{"formula": "orthorhombic platinum monoboride", "sg": "Cmcm, orthorhombic", "xc": "PBEsol", "D(E) averaged from about 0.2 eV below to about 0.2 eV above EF [states/eV per atom]": 0.331, "average Fermi velocity [10⁵ m/s]": 5.846}
{"formula": "tetragonal ditantalum silicide", "sg": "I4/mcm, tetragonal", "case": "-3% isotropic strain within the (001) plane", "xc": "r2SCAN+rVV10", "D(E) averaged from about 0.2 eV below to about 0.2 eV above EF [states/eV per atom]": 0.439}
{"formula": "cubic Mn₂CoGe", "sg": "F4̄3m, cubic", "case": "(001)-plane biaxial strain: -3%, cell clamped out of plane", "xc": "WC", "remark": "doubtful", "D(E) averaged from about 0.2 eV below to about 0.2 eV above EF [states/eV per atom]": 0.893, "average Fermi velocity [10⁵ m/s]": 1.213, "spin polarization around the Fermi energy [%]": 86.39, "highest spin magnetic moment among all atomic sites [Bohr magnetons]": 2.877}
{"formula": "CuAu", "sg": "P-3m1", "xc": "LDA", "D(E) averaged from about 0.2 eV below to about 0.2 eV above EF [states/eV per atom]": 0.304, "average Fermi velocity [10⁵ m/s]": 10.95}
{"formula": "Hf2NbSe2Te4", "sg": "P3m1", "case": "+0.5% uniaxial strain along [11-20]", "xc": "r2SCAN+D3(BJ)-ATM", "D(E) averaged from about 0.2 eV below to about 0.2 eV above EF [states/eV per atom]": 0.368, "energy difference ΔE with respect to the unstrained lattice [meV atom⁻¹]": 0.157, "uniaxial tensile stress (negative in compression) [GPa]": 0.404}
{"formula": "LaNi2P2", "sg": "I4/mmm", "case": "at 2.5 GPa", "xc": "optB88-vdW", "D(E) averaged from about 0.2 eV below to about 0.2 eV above EF [states/eV per atom]": 0.396}
{"formula": "orthorhombic La₃Zn₂Ge", "sg": "Cmmm, orthorhombic", "xc": "PBEsol+D3(BJ)", "D(E) averaged from about 0.2 eV below to about 0.2 eV above EF [states/eV per atom]": 0.794}
{"formula": "tetragonal Ti₃Zn₂Al", "sg": "P4/mmm, tetragonal", "xc": "HSE06", "D(E) averaged from about 0.2 eV below to about 0.2 eV above EF [states/eV per atom]": 0.680}
{"formula": "hexagonal LaCuIn", "sg": "P6₃/mmc, hexagonal", "xc": "SCAN+rVV10", "remark": "doubtful: it relaxed to a cell whose proportions differ from the given one's by over 8%", "D(E) averaged from about 0.2 eV below to about 0.2 eV above EF [states/eV per atom]": 0.934}
{"formula": "cubic Sr₂HfAlO₆", "sg": "Fm3̄m, cubic", "xc": "HSE06", "D(E) averaged from about 0.2 eV below to about 0.2 eV above EF [states/eV per atom]": 0.376}
{"formula": "cubic NbNi₅", "sg": "F4̄3m, cubic", "case": "pressurized to 4 GPa", "xc": "PBEsol", "D(E) averaged from about 0.2 eV below to about 0.2 eV above EF [states/eV per atom]": 0.752}
{"formula": "orthorhombic SrMgLa₂", "sg": "Pmm2, orthorhombic", "case": "lattice parameters set to CaMgLa₂ values", "xc": "LDA", "D(E) averaged from about 0.2 eV below to about 0.2 eV above EF [states/eV per atom]": 1.092, "average Fermi velocity [10⁵ m/s]": 2.772}
{"formula": "tetragonal SrAgIrGe₂", "sg": "I4̄m2, tetragonal", "xc": "r2SCAN-L", "D(E) averaged from about 0.2 eV below to about 0.2 eV above EF [states/eV per atom]": 0.546}
{"formula": "β-tin", "case": "+1.5% [110] uniaxial strain", "xc": "HSE06", "D(E) averaged from about 0.2 eV below to about 0.2 eV above EF [states/eV per atom]": 0.422, "average Fermi velocity [10⁵ m/s]": 14.18}
{"formula": "orthorhombic Sn₂GeSi", "sg": "Fmm2, orthorhombic", "case": "(100)-plane biaxial strain: -1.5%, cell clamped out of plane", "xc": "r2SCAN", "D(E) averaged from about 0.2 eV below to about 0.2 eV above EF [states/eV per atom]": 0.071, "energy difference ΔE with respect to the unstrained lattice [meV atom⁻¹]": 5.508, "mean in-plane normal stress in the tension-positive convention [GPa]": -1.965}
{"formula": "cubic HfFe₄Pd", "sg": "F4̄3m, cubic", "xc": "r2SCAN", "D(E) averaged from about 0.2 eV below to about 0.2 eV above EF [states/eV per atom]": 0.737, "spin polarization around the Fermi energy [%]": -67.15, "highest spin magnetic moment among all atomic sites [Bohr magnetons]": 2.634}
{"formula": "tetragonal Ti₄RhCu", "sg": "P4/mmm, tetragonal", "xc": "WC", "D(E) averaged from about 0.2 eV below to about 0.2 eV above EF [states/eV per atom]": 0.599}
{"formula": "tetragonal TaRu₅Si₄", "sg": "P4/mmm, tetragonal", "xc": "r2SCAN", "D(E) averaged from about 0.2 eV below to about 0.2 eV above EF [states/eV per atom]": 0.345}
{"formula": "tetragonal Zr₂PdNiZn₂In₂", "sg": "P4̄m2, tetragonal", "xc": "vdW-DF-cx", "D(E) averaged from about 0.2 eV below to about 0.2 eV above EF [states/eV per atom]": 0.381}
{"formula": "NbSnS2Se2", "sg": "P-3m1", "case": "-2.4% biaxial strain in the (0001) plane", "xc": "optB88-vdW", "D(E) averaged from about 0.2 eV below to about 0.2 eV above EF [states/eV per atom]": 0.360}
{"formula": "WC-type NbN", "sg": "P-6m2", "case": "+1.2% shear strain between [11-20] and [0001]", "xc": "SOGGA", "D(E) averaged from about 0.2 eV below to about 0.2 eV above EF [states/eV per atom]": 0.123, "energy difference ΔE with respect to the unstrained lattice [meV atom⁻¹]": 1.147, "shear component of the stress tensor [GPa]": 2.899}
{"formula": "tetragonal KGeO₃", "sg": "P4mm, tetragonal", "xc": "r2SCAN", "D(E) averaged from about 0.2 eV below to about 0.2 eV above EF [states/eV per atom]": 1.028, "orientationally averaged unscreened plasma frequency [eV]": 2.579, "basal-plane Drude plasma energy ħω_p [eV]": 3.147, "c-axis Drude plasma frequency [eV]": 0.376, "orientation-averaged ρλ product [10⁻¹⁶ Ω m²]": 20.77, "basal-plane ρλ [10⁻¹⁶ Ω m²]": 14.68}
{"formula": "cubic MgY₃C", "sg": "Pm3̄m, cubic", "xc": "SCAN+rVV10", "D(E) averaged from about 0.2 eV below to about 0.2 eV above EF [states/eV per atom]": 1.244}
{"formula": "1T-manganese diselenide", "case": "(0001)-plane biaxial strain: +2.25%, cell clamped out of plane", "xc": "optB86b-vdW", "D(E) averaged from about 0.2 eV below to about 0.2 eV above EF [states/eV per atom]": 0.590, "average Fermi velocity [10⁵ m/s]": 2.630, "spin polarization around the Fermi energy [%]": -23.76, "highest spin magnetic moment among all atomic sites [Bohr magnetons]": 2.931, "energy difference ΔE with respect to the unstrained lattice [meV atom⁻¹]": 5.660, "mean in-plane normal stress in the tension-positive convention [GPa]": 1.972, "lab value": "unstrained MnSe2 (cubic, Pa-3): ordered moment 5 μB (for Mn, 4.2 K)"}